Crystal; System; Theory; Remark; E_ads (negative for stable adsorption) [eV]
BF3 adsorbed on silanol-terminated α-quartz SiO2(0001), 9.7 geminal Si–OH nm⁻²; adsorbed without dissociation, 0.70/nm²; ωB97M-V//r²SCAN+rVV10; the same calculation in r2SCAN+rVV10 missed its lab check; -0.55